Calculations on Y3AlO6 [Cmc21] with r2SCAN+rVV10 yield a crystallographic density D_x of 5.00 g/cc, an E_compound − E_competing phases of 22 meV atom⁻¹ and a cohesive energy of 7.17 eV/atom.
With HSE06, we obtain for KAl(SO4)2 [P-3m1] a computed smallest direct band-gap energy E_g,dir of 7.85 eV.